First-principles data

Q: What does r2SCAN meta-GGA give for Cu at the Ru(0001)/N-terminated WC-type TaN(0001) coincidence interface (one impurity atom per 1.01 nm², near-coincidence match of 16:13 surface cells, in-plane rotation 13.9°, misfit accommodated by straining TaN 2.2% and 2.2%) (remark: this method missed its lab check; an idealized interface, with no sites tried inside the TaN; the fracture surfaces are metastable)?
A: The Rice-Wang change in the work of separation per solute atom (negative if embrittling) (solute on the Ru fracture surface) is 0.05 eV and the change in the work of separation per area (solute on the Ru fracture surface) is 0.01 J/m².

Q: What does DFT (PBEsol) give for H at the Σ13 (510)[001] symmetric tilt grain boundary in fcc Cu (one solute atom per 0.98 nm²) (remark: only its sign in r2SCAN was checked against measurements)?
A: The Rice-Wang change in the work of separation per solute atom (negative if embrittling) (solute at its most stable site on either fracture surface) is -0.35 eV.

Task: estimate the r2SCAN meta-GGA result for Ru at the Cu(111)/TaN(0001) coincidence interface with N-terminated WC-type TaN (one impurity atom per 0.66 nm², near-coincidence match of 4:3 surface cells, in-plane rotation 30°, misfit accommodated by straining TaN -0.6% and -0.6%) (remark: this method missed its lab check; an idealized interface, with no sites tried inside the TaN; the fracture surfaces are metastable).
Answer: Rice-Wang change in the work of separation per solute atom (negative if embrittling) (solute on the TaN fracture surface) 0.00 eV and change in the work of separation per area (solute on the TaN fracture surface) 0.00 J/m²

Q: What does RPBE give for interfacial H at coincident Cu(111)/Ru(0001) (interfacial solute density of one atom per 0.72 nm², 13:12 surface cells in coincidence at 16.1°, ruthenium layer strained by -2.7% and -2.7%) (remark: the same calculation in r2SCAN missed its lab check; an idealized interface, with no sites tried inside the Ru; the conductor would break within itself first)?
A: The Rice-Wang change in the work of separation per solute atom (negative if embrittling) (solute on the Ru fracture surface) is -0.60 eV.

Q: What does r2SCAN meta-GGA give for manganese at the coincidence-lattice interface of iridium (111) with the titanium-terminated (111) face of TiN (one impurity atom per 1.02 nm², near-coincidence match of 16:13 surface cells, in-plane rotation 13.9°, misfit accommodated by straining TiN 0.8% and 0.8%) (remark: this method missed its lab check; an idealized interface, with no sites tried inside the TiN; the conductor would break within itself first)?
A: The Rice-Wang change in the work of separation per solute atom (negative if embrittling) (solute on the TiN fracture surface) is 1.41 eV and the change in the work of separation per area (solute on the TiN fracture surface) is 0.22 J/m².

Task: estimate the RPBE result for Si_Al at the Σ11 (113)[11̄0] symmetric tilt boundary in L1_2-ordered Al₃Sc (area per solute atom of 1.11 nm²) (remark: not checked against measurements).
Answer: Rice-Wang change in the work of separation per solute atom (negative if embrittling) (solute at its most stable site on either fracture surface) -0.48 eV

Task: estimate the DFT (PBEsol) result for O at the [12̄10](202̄1) STGB in hcp Ru (tilt axis [12̄10], boundary plane (202̄1)) (area per solute atom of 0.72 nm²) (remark: only its sign in r2SCAN was checked against measurements).
Answer: Rice-Wang change in the work of separation per solute atom (negative if embrittling) (solute left where the cleavage finds it) -3.01 eV

Q: What does DFT (PBEsol) give for chromium at the coincidence-lattice interface of copper (111) with the oxygen-terminated (0001) face of α-phase Al₂O₃ (one impurity atom per 0.72 nm², near-coincidence match of 13:4 surface cells, in-plane rotation 13.9°, misfit accommodated by straining Al₂O₃ -4.2% and -4.2%) (remark: the same calculation in r2SCAN missed its lab check; an idealized interface, with no sites tried inside the Al2O3; a lower, rearranged form isn't counted; the conductor would break within itself first; the fracture surfaces are metastable; the bare oxygen-rich face may have a lower form)?
A: The Rice-Wang change in the work of separation per solute atom (negative if embrittling) (solute on the Cu fracture surface) is 3.28 eV.

Q: What does DFT (PBEsol) give for Cl at the Mo(110)/N-terminated wurtzite AlN(0001̄) coincidence interface (one impurity atom per 0.84 nm², near-coincidence match of 6:5 surface cells, in-plane rotation 19.5°, misfit accommodated by straining AlN 1.4% and -0.6%) (remark: the same calculation in r2SCAN missed its lab check; an idealized interface, with no sites tried inside the AlN; includes a transfer of charge that parted faces wouldn't have)?
A: The Rice-Wang change in the work of separation per solute atom (negative if embrittling) (solute on the AlN fracture surface) is -1.75 eV.

Task: estimate the RPBE result for interstitial O at the metastable form of the coincidence interface of Al-terminated θ-CuAl2(001) with N-terminated WC-type TaN(0001) (one solute atom per 1.08 nm², matched at 3:15 surface cells, rotated by 15°, TaN strained by 0.1% and -3.7%) (remark: the same calculation in r2SCAN missed its lab check; an idealized interface, with no sites tried inside the TaN; the clean interface may be only metastable; a lower structure may exist; the fracture surfaces are metastable; the conductor would break within itself first).
Answer: Rice-Wang change in the work of separation per solute atom (negative if embrittling) (solute on the CuAl2 fracture surface) 0.06 eV

Task: estimate the RPBE result for the Σ3 (112)[11̄0] symmetric tilt CSL boundary in CsCl-type RuAl with Al substituted by Ti (area per solute atom of 0.87 nm²) (remark: not checked against measurements).
Answer: Rice-Wang change in the work of separation per solute atom (negative if embrittling) (solute at its most stable site on either fracture surface) 0.06 eV

Task: estimate the DFT (PBEsol) result for Ni on the Si site at the Σ11 (113)[11̄0] symmetric tilt grain boundary in fluorite CoSi₂ (area per solute atom of 0.94 nm²) (remark: not checked against measurements; the fracture surfaces are metastable).
Answer: Rice-Wang change in the work of separation per solute atom (negative if embrittling) (solute at its most stable site on either fracture surface) -0.29 eV

Task: estimate the DFT (PBEsol) result for Cu at the Σ11 (113)[1-10] symmetric tilt grain boundary in fcc Ir (one solute atom per 0.86 nm²) (remark: only its sign in r2SCAN was checked against measurements).
Answer: Rice-Wang change in the work of separation per solute atom (negative if embrittling) (solute at its most stable site on either fracture surface) -0.75 eV

Task: estimate the DFT (PBEsol) result for Ag at the coincidence interface of Cu(111) with N-terminated TiN(111) (one solute atom per 0.66 nm², matched at 4:3 surface cells, rotated by 30°, TiN strained by -2.4% and -2.4%) (remark: the same calculation in r2SCAN missed its lab check; an idealized interface, with no sites tried inside the TiN).
Answer: Rice-Wang change in the work of separation per solute atom (negative if embrittling) (solute on the TiN fracture surface) -0.10 eV

Q: What does DFT (PBEsol) give for O in an interstitial site at the Si-terminated 3C-SiC(111)/Si-terminated NiSi₂(111) coincidence boundary (one impurity atom per 1.13 nm², near-coincidence match of 9:13 surface cells, in-plane rotation 13.9°, misfit accommodated by straining SiC 2.9% and 2.9%) (remark: the same calculation in r2SCAN missed its lab check; an idealized interface, with no sites tried inside the SiC; the conductor would break within itself first; includes a transfer of charge that parted faces wouldn't have)?
A: The Rice-Wang change in the work of separation per solute atom (negative if embrittling) (solute on the SiC fracture surface) is -0.88 eV.

Q: What does RPBE give for interstitial N at the coincidence interface of B20 CoSi(001) with Ti-terminated TiN(111) (one solute atom per 1.15 nm², matched at 6:15 surface cells, rotated by 0°, TiN strained by 1.5% and -2.4%) (remark: the same calculation in r2SCAN missed its lab check; an idealized interface, with no sites tried inside the TiN; the interface was relaxed in a higher electronic state; the conductor would break within itself first)?
A: The Rice-Wang change in the work of separation per solute atom (negative if embrittling) (solute on the CoSi fracture surface) is 0.62 eV.

Task: estimate the RPBE result for Hg segregated at the Σ9 (221)[11̄0] symmetric tilt grain boundary in fcc Al (area per solute atom of 0.96 nm²) (remark: only its sign in r2SCAN was checked against measurements).
Answer: Rice-Wang change in the work of separation per solute atom (negative if embrittling) (solute at its most stable site on either fracture surface) -0.74 eV

Q: What does r2SCAN meta-GGA give for Al at the coincidence interface of Rh(111) with Al-terminated α-Al2O3(0001) (one impurity atom per 0.75 nm², near-coincidence match of 3:1 surface cells, in-plane rotation 30°, misfit accommodated by straining Al₂O₃ -2.2% and -2.2%) (remark: this method missed its lab check; an idealized interface, with no sites tried inside the Al2O3; the cell's two interfaces act on each other across the thin layer; the host has moments that may be an artifact)?
A: The Rice-Wang change in the work of separation per solute atom (negative if embrittling) (solute on the Rh fracture surface) is 0.08 eV and the change in the work of separation per area (solute on the Rh fracture surface) is 0.02 J/m².

Q: What does RPBE give for Cl substituting for Cu at the coincidence interface of Al-terminated θ-CuAl2(001) with TiN(001) (one impurity atom per 0.72 nm², near-coincidence match of 1:4 surface cells, in-plane rotation 0°, misfit accommodated by straining TiN 0.3% and 0.3%) (remark: the same calculation in r2SCAN missed its lab check; an idealized interface, with no sites tried inside the TiN)?
A: The Rice-Wang change in the work of separation per solute atom (negative if embrittling) (solute on the CuAl2 fracture surface) is -1.95 eV.

Task: estimate the RPBE result for Nb at the Σ17 (530)[001] symmetric tilt boundary in bcc Mo (area per solute atom of 0.87 nm²) (remark: only its sign in r2SCAN was checked against measurements).
Answer: Rice-Wang change in the work of separation per solute atom (negative if embrittling) (solute left where the cleavage finds it) 0.07 eV

Q: What does r2SCAN meta-GGA give for Ti substituting for Ni at the (011) twin boundary in MnP-type NiSi (one solute atom per 0.66 nm²) (remark: not checked against measurements)?
A: The Rice-Wang change in the work of separation per solute atom (negative if embrittling) (solute left where the cleavage finds it) is -0.57 eV, the change in the work of separation per area (solute left where the cleavage finds it) is -0.14 J/m² and the free-surface segregation energy from a substitutional site in bulk NiSi (negative if bound) (solute left where the cleavage finds it) is -0.94 eV.

Task: estimate the RPBE result for Sn at the coincidence interface of Al(111) with Al2-terminated α-Al2O3(0001) (one solute atom per 0.83 nm², matched at 3:1 surface cells, rotated by 30°, Al2O3 strained by 2.8% and 2.8%) (remark: the same calculation in r2SCAN missed its lab check; an idealized interface, with no sites tried inside the Al2O3; the interface's composition is only metastable; the fracture surfaces are metastable; the host has moments that may be an artifact; the conductor would break within itself first).
Answer: Rice-Wang change in the work of separation per solute atom (negative if embrittling) (solute on the Al2O3 fracture surface) -1.18 eV

Task: estimate the DFT (PBEsol) result for Ti at the coincidence interface of Ru(0001) with bcc Ta(110) (one solute atom per 0.76 nm², matched at 6:5 surface cells, rotated by 19.5°, Ta strained by 0.2% and -1.8%) (remark: the same calculation in r2SCAN missed its lab check; an idealized interface, with no sites tried inside the Ta; the conductor would break within itself first).
Answer: Rice-Wang change in the work of separation per solute atom (negative if embrittling) (solute on the Ru fracture surface) -0.20 eV

Q: What does DFT (PBEsol) give for the Σ3 (112)[11̄0] symmetric tilt CSL boundary in CsCl-type RhAl with Rh substituted by W (area per solute atom of 0.87 nm²) (remark: not checked against measurements)?
A: The Rice-Wang change in the work of separation per solute atom (negative if embrittling) (solute at its most stable site on either fracture surface) is 0.76 eV.